Within rVV10, Cd_Ga (site 3 of 4) in ordered GaTe0.5Se0.5 (space group P-1) (1 out of 16) is found to have a lattice constant a of 4.052 Å, a b of 6.971 Å, a c lattice constant of 16.75 Å, an average distance from the impurity site to the 4 nearest atoms of 2.685 Å and a relative variation of the volume per atom of 0.094 %.